First-principles data

| formula | system | method | remark | result |
|---|---|---|---|---|
| F-covered SiO2(0001) (α-quartz, 9.7 F/nm²) | etch step (*O)2SiF2 + HF(g) + NH3(g) → (*O)SiF3 + *OH + NH3(g) (HF breaking the Si-O back bond, with NH3 as the proton's relay), simulation box with 1.44 nm² in-plane area | r²SCAN+rVV10 | the saddle covers only a later part of the step | change in outward dipole moment per cell from the initial surface to the transition state 0.55 e Å |
| H/Si(110) at a coverage of one H on every top-layer Si atom | etch step (*Si)(*SiH)SiF2 → the surface without it + SiF2(g) (SiF2 leaving; once the site has reacted with 1 HF), simulation box with 1.25 nm² in-plane area | r²SCAN+rVV10 | - | change in outward dipole moment per cell from the initial surface to the transition state 0.02 e Å; shift in the out-of-plane dipole per cell relative to the pre-step surface (positive toward vacuum, after reaction and loss of any volatile product) 0.15 e Å |
| H-covered Si(001)-2×1 | reaction GeCl2(g) + H* → GeHCl2* (insertion in a surface bond) at a surface Ge atom next to Si, 2.36 nm² cell | r²SCAN+rVV10 | - | change in outward dipole moment per cell from the initial surface to the transition state -0.48 e Å; net Hirshfeld charge on the reacting H centre at the saddle point -0.09 e; change in the cell's outward dipole (with the products adsorbed, from the surface before the step) -0.39 e Å |
| H/Ge(110) at a coverage of one H on every top-layer Ge atom | etch step (*Ge)(*GeH)2GeH + HF(g) + H2O(g) → (*Ge)(*GeH)2GeF + H2(g) + H2O(g) (HF replacing H, with H2O as the proton's relay), simulation box with 1.36 nm² in-plane area | r²SCAN+rVV10 | - | change in outward dipole moment per cell from the initial surface to the transition state 0.04 e Å; TS Hirshfeld charge (reacting Ge atom) 0.16 e; TS Hirshfeld charge (reacting F atom) -0.23 e; TS Hirshfeld charge (reacting O atom) -0.16 e; shift in the out-of-plane dipole per cell relative to the pre-step surface (positive toward vacuum, after reaction and loss of any volatile product) -0.17 e Å |